Q: What does HSE give for the AlZn(110) surface (#123) (t_film = 9.9 Å)?
A: The density of states within about 0.2 eV of the Fermi level is 0.325 states/eV per atom.

Task: estimate the r2SCAN+SOC result for Ga3NPSb (P3m1).
Answer: density of states within about 0.2 eV of the Fermi level 0.134 states/eV per atom

Task: estimate the LDA result for PtRhScY (#99) (remark: doubtful).
Answer: density of states within about 0.2 eV of the Fermi level 0.492 states/eV per atom and mean Fermi velocity 5.583 10⁵ m/s

Task: estimate the HSE result for the SnIn2ZnSr(100) surface (#107) (t_film = 7.1 Å) (remark: doubtful).
Answer: density of states within about 0.2 eV of the Fermi level 0.337 states/eV per atom

Task: estimate the LDA result for the W2V(001) surface (#139) (t_film = 4.6 Å).
Answer: density of states within about 0.2 eV of the Fermi level 1.484 states/eV per atom

Q: What does r2SCAN+rVV10 give for NbTiZr2N4 (#187)?
A: The density of states within about 0.2 eV of the Fermi level is 0.405 states/eV per atom.

Task: estimate the r2SCAN+rVV10 result for the Ni8N(111) surface (#225) (t_film = 4.1 Å).
Answer: density of states within about 0.2 eV of the Fermi level 1.199 states/eV per atom

Q: What does HSE give for the ordered W0.5Mo0.5Ru3(0001) surface (#164) (t_film = 8.6 Å)?
A: The density of states within about 0.2 eV of the Fermi level is 0.756 states/eV per atom.

Task: estimate the r2SCAN+SOC result for AlGa2Zr6 (#189).
Answer: density of states within about 0.2 eV of the Fermi level 1.081 states/eV per atom

Task: estimate the HISS result for the Mo2Nb(110) surface (#139) (t_film = 11.2 Å) (remark: doubtful).
Answer: density of states within about 0.2 eV of the Fermi level 0.565 states/eV per atom

Task: estimate the GGA-PBEsol result for the IrV11(001) surface (#71) (t_film = 6.2 Å).
Answer: density of states within about 0.2 eV of the Fermi level 1.417 states/eV per atom

Task: estimate the HISS+SOC result for the (10-10) surface of HgBi2 (P-3m1) (3.9 Å film).
Answer: density of states within about 0.2 eV of the Fermi level 0.457 states/eV per atom

Task: estimate the HISS result for the NiIr3(110) surface (#123) (t_film = 3.8 Å).
Answer: density of states within about 0.2 eV of the Fermi level 1.013 states/eV per atom

Task: estimate the GGA-PBEsol result for a (100) film of Ni2AgSn (about 9 Å thick ({0001} on the underlying hexagonal axes), with Bi for the outermost Sn).
Answer: density of states within about 0.2 eV of the Fermi level 0.658 states/eV per atom

Q: What does r2SCAN+SOC give for the (100) surface of SrMgHfPt2 (I-4m2) (6.5 Å film)?
A: The density of states within about 0.2 eV of the Fermi level is 0.487 states/eV per atom.

Q: What does GGA-PBEsol give for a thin film exposing the (110) face of Zn5Sc4Sr (around 7 Å in thickness, indices relative to the ordered structure's axes, outermost Sr exchanged for Ca)?
A: The density of states within about 0.2 eV of the Fermi level is 0.974 states/eV per atom.

Task: estimate the rev-vdW-DF2 result for the (100) surface of Pd4BiAs3 (Imm2) (9.7 Å film).
Answer: density of states within about 0.2 eV of the Fermi level 0.377 states/eV per atom

Q: What does BEEF-vdW give for the NiPt5GeSi2(010) surface (#38) (t_film = 17.3 Å)?
A: The density of states within about 0.2 eV of the Fermi level is 0.257 states/eV per atom.

Task: estimate the HSE result for the HfSbTe(100) surface (#71) (t_film = 9.6 Å).
Answer: density of states within about 0.2 eV of the Fermi level 0.087 states/eV per atom

Q: What does GGA-PBEsol give for the SnPdRhHf(110) surface (#216) (t_film = 4.6 Å)?
A: The density of states within about 0.2 eV of the Fermi level is 0.807 states/eV per atom.

Q: What does AM05 give for the GaZn2Co2(100) surface (#127) (t_film = 11.8 Å)?
A: The density of states within about 0.2 eV of the Fermi level is 0.646 states/eV per atom, the spin polarisation near the Fermi level is -37.68 % and the largest spin moment on one atom is 1.221 μB.

Q: What does r2SCAN+rVV10 give for the Ni5Co4(100) surface (#139) (t_film = 3.7 Å)?
A: The density of states within about 0.2 eV of the Fermi level is 1.138 states/eV per atom, the spin polarisation near the Fermi level is -73.73 % and the largest spin moment on one atom is 2.136 μB.

Q: What does SCAN+rVV10 give for a (10-10) film of Ca2Ag (about 7 Å thick, with La for the outermost Ca)?
A: The density of states within about 0.2 eV of the Fermi level is 1.225 states/eV per atom.

Task: estimate the r2SCAN+SOC result for NbTa2TiC4 (#119).
Answer: density of states within about 0.2 eV of the Fermi level 0.311 states/eV per atom